Computed values

* Cd2ZnTeO6 in P-1: r²SCAN+rVV10 cell volume per atom 12.7 Å^3/atom
* ordered Mg0.5Zn0.5O in I41/amd: r2SCAN (remark: or more) hole effective mass in the heaviest direction 50 m_0
* Li3BiBrCl5 in P1: r²SCAN, of the electrons alone refractive index n 1.863, birefringence Δn 0.057
* Sc2ZrS4 in P4/mmm: r2SCAN cell volume per atom 19.6 Å^3/atom
* AgAuI2Cl2 in C2/c: r²SCAN+D4 net magnetization 0.00 Bohr magnetons per atom
* MgIr4GaAl2 in P4/mmm: phonons alone in PBEsol, at 300 K electron mean free path λ (300 K) 86.6 nm
* Sn3Sb2Te3 in P4/mmm, wavelength: 633, thickness: 10: PBE C* value in CIELAB colour space 2, solar absorptivity of a planar surface 22 %, visible light transmittance of a film 10 nm thick 14 %, spectral width of the hyperbolic region 0.00 eV, ΔR between polarizations at 633 nm 7 points, spectrally averaged (400–700 nm) volume-normalised absorption of a small nanosphere in water 7.8 μm² per μm³
* RaBa3Nb4O14 in P21: r2SCAN formation energy from the elements -3.15 eV/atom
* Cu2ZnSiTe4 in Pm: r²SCAN+rVV10 formation energy from the elements -0.15 eV/atom
* ClF in P21/c: r²SCAN+rVV10 formation energy from the elements -0.49 eV/atom
* PbPdF4 in I4/mcm: r2SCAN formation energy from the elements -2.00 eV/atom
* KNO in C2/m: r2SCAN net magnetization 0.00 Bohr magnetons per atom
* Be2ZrN2 in P63/mmc: r²SCAN+rVV10 net magnetization 0.00 Bohr magnetons per atom
* Au4Hg2Tl in R-3m: r2SCAN cell volume per atom 22.3 Å^3/atom
* LaPtSi in P63/mmc: PBEsol ωln 10.2 meV, London magnetic penetration depth of the defect-free crystal 65 nm, ξ_clean 28 nm, superconducting gap variation over the Fermi surface 29 %, λep⟨(ħω)²⟩ 225 meV²
* CaWN3 in P1: DD-r²SCANH with spin-orbit coupling DD-r2SCANH minimum direct gap minus fundamental gap 0.20 eV